Crystal & Functional & Remark & Result \\
\hline
cubic InP(110) on tetragonal InGaP₂(100) [zincblende (110)] & r2SCAN+rVV10 with dielectric-dependent hybrid r2SCAN band edges & not checked against measurements & valence offset (film less substrate) 0.00 eV; conduction offset (film less substrate) -0.36 eV \\
R-3c CaCO3(10-14) on I-42d AgAlS2(110) & r2SCAN+rVV10 with HSE06 band edges & - & valence offset (film less substrate) -1.89 eV; conduction offset (film less substrate) 2.05 eV \\
R-3m GeSb2Te4(0001) on P63/mmc MoS2(0001) & r2SCAN+rVV10 with HSE06 band edges & - & valence offset (film less substrate) 1.00 eV \\
R3m BaTiO3(11-20) on I4/mmm Bi2O2Se(103) & r2SCAN+rVV10 with HSE06 band edges & - & valence offset (film less substrate) -1.82 eV \\
cubic Mg₂Sn(111) on hexagonal CdSe(101̄0) & r2SCAN+rVV10 with HSE06 band edges & - & valence offset (film less substrate) 1.53 eV; conduction offset (film less substrate) 0.11 eV \\
P-3m1 CaZn2As2(0001) on I41/amd YPO4(100) & r2SCAN+rVV10 with HSE06 band edges & - & valence offset (film less substrate) 4.65 eV; conduction offset (film less substrate) -2.01 eV \\
P-4m2 Si3Ge(112) [diamond structure (110)] on P-4m2 AlGaAs2(100) [zincblende (110)], fit 2 & r2SCAN+rVV10 & not checked against measurements & valence offset (film less substrate) 0.40 eV; conduction offset (film less substrate) -0.51 eV \\
tetragonal InGaSb₂(001) [zincblende (100)] on cubic GaSb(100), fit 2 & r2SCAN+rVV10 with dielectric-dependent hybrid r2SCAN band edges & not checked against measurements & valence offset (film less substrate) 0.10 eV; conduction offset (film less substrate) -0.42 eV \\
tetragonal LaOBr(001) on cubic Si(100) & r2SCAN+rVV10 with HSE06 band edges & - & valence offset (film less substrate) -2.99 eV; conduction offset (film less substrate) 0.92 eV \\
tetragonal TlAlF₄(001) on cubic C(100) & r2SCAN+rVV10 with HSE06 band edges & - & valence offset (film less substrate) -0.67 eV; conduction offset (film less substrate) -0.71 eV \\
tetragonal AgInSe₂(103) on tetragonal AgGaTe₂(103), fit 3 & r2SCAN+rVV10 with dielectric-dependent hybrid r2SCAN band edges & not checked against measurements & valence offset (film less substrate) -0.54 eV; conduction offset (film less substrate) -0.65 eV \\
cubic CdSe(110) on cubic CuI(110) & r2SCAN+rVV10 with HSE06 band edges & not checked against measurements & valence offset (film less substrate) -0.62 eV; conduction offset (film less substrate) -1.79 eV \\
cubic GaP(110) on tetragonal ZnSiAs₂(110) & r2SCAN+rVV10 & not checked against measurements & valence offset (film less substrate) -0.36 eV; conduction offset (film less substrate) 0.09 eV \\
F-43m CdSe(110) on P-4m2 InGaSb2(112) [zincblende (110)], fit 2 & r2SCAN+rVV10 with dielectric-dependent hybrid r2SCAN band edges & not checked against measurements & valence offset (film less substrate) -1.65 eV; conduction offset (film less substrate) 0.05 eV \\
monoclinic As₂Te₃(001) on orthorhombic CdP₂(100) & r2SCAN+rVV10 with HSE06 band edges & - & valence offset (film less substrate) 0.25 eV; conduction offset (film less substrate) -1.20 eV \\
orthorhombic ZrGeTe₄(010) on hexagonal SrTa₄O₁₁(112̄0) & r2SCAN+rVV10 with HSE06 band edges & - & valence offset (film less substrate) 3.09 eV; conduction offset (film less substrate) -1.18 eV \\